Computed values

Ag3Au5 (space group Pmm2); DFT (r2SCAN); R at λ = 450 nm 39 %; R at λ = 550 nm 83 %; R at λ = 633 nm 92 %; R at λ = 650 nm 92 %
K3Au2 (space group Immm); DFT (r2SCAN); R at λ = 450 nm 25 %; R at λ = 550 nm 17 %; R at λ = 633 nm 27 %; R at λ = 650 nm 30 %
AgSe (space group Cmcm); r²SCAN+rVV10; R at λ = 450 nm 25 %; R at λ = 550 nm 22 %; R at λ = 633 nm 20 %; R at λ = 650 nm 21 %
SnTaS$_2$ (space group P$\bar{6}$m2); DFT (r2SCAN); R at λ = 450 nm 38 %; R at λ = 550 nm 41 %; R at λ = 633 nm 50 %; R at λ = 650 nm 53 %
LaCrAl$_5$ (space group P4/mmm); DFT (r2SCAN); R at λ = 450 nm 60 %; R at λ = 550 nm 64 %; R at λ = 633 nm 62 %; R at λ = 650 nm 62 %
LaCu$_2$Al$_2$ (space group I4/mmm); DFT (r2SCAN); R at λ = 450 nm 52 %; R at λ = 550 nm 43 %; R at λ = 633 nm 54 %; R at λ = 650 nm 57 %
ZrFeNiSi$_2$ (space group I$\bar{4}$m2); DFT (r2SCAN); R at λ = 450 nm 43 %; R at λ = 550 nm 46 %; R at λ = 633 nm 48 %; R at λ = 650 nm 48 %
YScAl6 (space group P-6m2); DFT (r2SCAN); R at λ = 450 nm 61 %; R at λ = 550 nm 58 %; R at λ = 633 nm 59 %; R at λ = 650 nm 59 %
IrAu$_5$Zn$_6$ (space group C2/m); DFT (r2SCAN); R at λ = 450 nm 56 %; R at λ = 550 nm 63 %; R at λ = 633 nm 72 %; R at λ = 650 nm 74 %
SrScPt$_2$Zn$_2$ (space group P$\bar{3}$m1); DFT (r2SCAN); R at λ = 450 nm 44 %; R at λ = 550 nm 60 %; R at λ = 633 nm 63 %; R at λ = 650 nm 60 %
Sc$_4$SnC$_2$Te (space group P$\bar{6}$m2); DFT (r2SCAN); R at λ = 450 nm 36 %; R at λ = 550 nm 46 %; R at λ = 633 nm 53 %; R at λ = 650 nm 52 %
YSc$_2$Ag (space group Immm); DFT (r2SCAN); R at λ = 450 nm 47 %; R at λ = 550 nm 53 %; R at λ = 633 nm 50 %; R at λ = 650 nm 49 %